DFT results

## CeMgSbN [#129], (101) slab
r2SCAN meta-GGA results
surface energy: 0.73 J/m^2

## LiPtAl2 [#225], (110) slab
DFT (PBEsol) results
surface energy: 1.35 J/m^2

## scheelite HfGeO4, (001) slab
r2SCAN meta-GGA results
surface energy: 1.19 J/m^2

## Ac2Ge2O7 [P212121]
r2SCAN meta-GGA results
G-modulus: 38 GPa
Young modulus: 99 GPa